Task: estimate the r2SCAN result for Pb incorporated on the Lu sublattice (7-fold site) in Lu3TaO7 in C222_1 (on 1 of 12 sublattice sites).
Answer: net spin moment of the cell 1 μB and largest spin moment on one atom 0.217 μB

Q: What does r²SCAN+rVV10 give for a neutral Zr monovacancy (site 2 of 2) in Zr2Ti2CrN5 in R3m (40 atoms per supercell) (remark: doubtful)?
A: The net spin moment of the cell is 10.17 μB.

Q: What does HSE06 give for a neutral As monovacancy (site 1 of 2) in ordered AlAs0.5Sb0.5 in P3m1 (32 atoms per supercell) (remark: doubtful)?
A: The net spin moment of the cell is 0.500 μB and the largest spin moment on one atom is 0.058 μB.

Task: estimate the PBEsol result for a neutral In vacancy (site 2 of 2) in InGaAl2N4 in P3m1 (48-atom cell) (remark: doubtful: the moment doesn't fit the electron count, so bands are partly filled on this k-mesh).
Answer: net spin moment of the cell 2.88 μB and largest spin moment on one atom 0.579 μB

Task: estimate the PBEsol result for Pb incorporated on the Ti sublattice in CaTiF5 in C2/c (Pb doping level: 16.7%).
Answer: net spin moment of the cell 4 μB and largest spin moment on one atom 0.664 μB

Task: estimate the r2SCAN result for H incorporated on the O sublattice in scheelite-type YVO4 (H doping level: 6.25%).
Answer: net spin moment of the cell 1 μB and largest spin moment on one atom 0.751 μB

Q: What does HSE03 give for O incorporated on the N sublattice in FeCo2InN in P4/mmm (on 1 of 6 sublattice sites)?
A: The net spin moment of the cell is 27.12 μB and the largest spin moment on one atom is 2.428 μB.

Task: estimate the r2SCAN result for Fe incorporated on the Mn sublattice in kieserite-type H2MnSeO5 (on 1 of 4 sublattice sites) (remark: not the ground state).
Answer: net spin moment of the cell 19 μB and largest spin moment on one atom 4.364 μB